DFT results

crystal, symmetry, system, method, remark, isotropic ⁷³Ge hyperfine constant [MHz], uniaxial part (A∥ − A_iso)/2 of the Ge-73 hyperfine tensor [MHz]
rutile GeO2, -, "Si–N complex (SiGe–NO), charge 0, spin 1/2, about C2v symmetry, nucleus: Ge with 6 O at 1.88 to 1.93 Å, 4.41 Å from the atom with the most spin", PBEsol on HSE06 geometries, the isotropic part lacks core polarization, 1.53, 0.03
wurtzite AlN, P63mc, "Be on Al's site next to Ge on Al's site, charge +1, spin 1/2, about C1 symmetry, nucleus: Ge with 4 N at 1.87 to 1.88 Å, part of the defect, 3.75 Å from the atom with the most spin", PBEsol on HSE06 geometries, the isotropic part lacks core polarization, 0.69, -0.05
diamond-cubic Ge, Fd-3m, "Sn on Ge's site next to interstitial H, at the measured lattice, charge 0, spin 1/2, about C3v symmetry, nucleus: Ge with 4 Ge at 2.45 Å, 4.11 Å from the atom with the most spin, mean of 3 alike", DD-PBE0 on HSE06 geometries, "this charge is never the stable one; sensitive to the k-mesh; rough, as it's sensitive to the k-mesh; the isotropic part lacks core polarization", -8.14, -1.09
zinc-blende SiGe, F-43m, "Pd substituting for Si (PdSi), an ordered alloy, charge +1, spin 1/2, about C3v symmetry, nucleus: Ge with 3 Si at 2.39 Å and 1 Pd at 2.43 Å, with the most spin", PBEsol on HSE06 geometries, sensitive to the k-mesh; the isotropic part lacks core polarization, -31.8, -10.6